| Compound | Space group | Case | Theory | Remark | Result |
|---|---|---|---|---|---|
| amorphous Si2N2O (1.7 NH2/nm², 3.4 OH/nm², 3.4 NH/nm²) | - | MoCl5 adsorbed on a full inhibitor layer of (dimethylamino)trimethylsilane (bound by SiMe3(NMe2) + H* → SiC3H9* + C2H7N; 2.5 per nm²), less one molecule per cell,, 1.18 nm² supercell | r²SCAN+rVV10 | one patch of a glass that a learned potential made; the slab has a lower form | shortest adsorbate–surface Cl–H distance (Cl of the adsorbate, H of the surface) 2.79 Å; height of the precursor Mo atom above the topmost heavy atom of the undisturbed layer 0.6 Å; q_Bader of the adsorbed molecule -0.25 e |
| AlNi | Pm-3m, #221 | Hf(Al) center | PBEsol + defect scattering theory | not checked against measurements | residual resistivity per atomic percent in the dilute limit 6.57 μΩ cm per at.% |